Computed values

DFT (PBEsol) gives cubic RbCsO in #216 (biaxial ε∥ = -1%, (001) plane) (remark: doubtful) a hole conductivity effective mass (directional harmonic mean) of 2.256 m_e. DFT (PBEsol) predicts that Cs3ZnBr5 in I4/mcm (-4.5% biaxial strain in the (001) plane) (remark: doubtful) has a hole conductivity effective mass (directional harmonic mean) of 1.495 m_e. DFT (PBEsol) predicts that orthorhombic Ta2O5 in #59 (+3% equibiaxial strain in (100), other strain components zero) has a hole conductivity effective mass (directional harmonic mean) of 2.609 m_e, a strain energy Es of 33.04 meV/atom and a half-trace of the in-plane stress tensor (compression negative) of 11.71 GPa. DFT (PBEsol) gives MgZn2S2Te in Imm2 a hole conductivity effective mass (directional harmonic mean) of 0.581 m_e. WC predicts that trigonal B2NP in #156 has a hole conductivity effective mass (directional harmonic mean) of 0.326 m_e. DFT (PBE) gives rhombohedral NbTaNa2O6 in #146 (biaxial ε∥ = +2%, (0001) plane) (remark: doubtful) a hole conductivity effective mass (directional harmonic mean) of 3.029 m_e. DFT (PBEsol) predicts that trigonal Zn4CdS5 in #156 (biaxial ε∥ = -1%, (0001) plane) has a hole conductivity effective mass (directional harmonic mean) of 0.594 m_e, a strain energy Es of 2.051 meV/atom and a half-trace of the in-plane stress tensor (compression negative) of -1.400 GPa. r2SCAN meta-GGA gives triclinic CrSr2N3 in #2 (P = 6 GPa) (remark: doubtful) a hole conductivity effective mass (directional harmonic mean) of 2.836 m_e. DFT (PBE) gives monoclinic NbTaAl2O8 in #8 a hole conductivity effective mass (directional harmonic mean) of 2.815 m_e. DFT (PBEsol) gives rhombohedral Ga2CdO4 in #160 (remark: doubtful) a hole conductivity effective mass (directional harmonic mean) of 1.671 m_e. PBE+U predicts that TiSn2SiO8 in P3m1 (at 3 GPa) has a hole conductivity effective mass (directional harmonic mean) of 3.040 m_e. mBJ predicts that rhombohedral AlInSe3 in #167 has a hole conductivity effective mass (directional harmonic mean) of 0.184 m_e. r2SCAN meta-GGA predicts that Na3ScF2Br4 in I4/mmm has a hole conductivity effective mass (directional harmonic mean) of 2.649 m_e. DFT (PBEsol) predicts that monoclinic Al2GaIn5N8 in #8 has a hole conductivity effective mass (directional harmonic mean) of 0.266 m_e. PW91 gives Ge3SiO8 in P2/m (+2% biaxial strain in the (100) plane) a hole conductivity effective mass (directional harmonic mean) of 1.633 m_e, a strain energy Es of 9.208 meV/atom and a half-trace of the in-plane stress tensor (compression negative) of 8.101 GPa. PBE+D2 predicts that trigonal Mo2Se3Te in #156 (biaxial ε∥ = +1.2%, (0001) plane) has a hole conductivity effective mass (directional harmonic mean) of 0.972 m_e. r2SCAN meta-GGA gives rhombohedral TiSc2SrO6 in #155 (remark: doubtful) a hole conductivity effective mass (directional harmonic mean) of 1.624 m_e. GLLB-SC predicts that hexagonal MoWSe4 in #187 has a hole conductivity effective mass (directional harmonic mean) of 0.985 m_e. LAK gives tetragonal ZrSiO4 in #115 (fixed ZrTiO4 cell) a hole conductivity effective mass (directional harmonic mean) of 0.820 m_e. AM05 predicts that Ti2N2O in Cmc21 (+1.5% biaxial strain in the (010) plane) (remark: doubtful) has a hole conductivity effective mass (directional harmonic mean) of 1.709 m_e. DFT (PBEsol) gives orthorhombic Zr2SrBaO6 in #44 (remark: doubtful) a hole conductivity effective mass (directional harmonic mean) of 2.436 m_e. rev-vdW-DF2 gives hexagonal MoWTe4 in #187 (biaxial ε∥ = -0.75%, (0001) plane) a hole conductivity effective mass (directional harmonic mean) of 0.552 m_e, a strain energy Es of 1.445 meV/atom and a half-trace of the in-plane stress tensor (compression negative) of -1.174 GPa. DFT (PBE) gives Cd4S3Se in Pm a hole conductivity effective mass (directional harmonic mean) of 0.292 m_e. GLLB-SC gives Cd3ZnSe4 in P3m1 a hole conductivity effective mass (directional harmonic mean) of 0.272 m_e.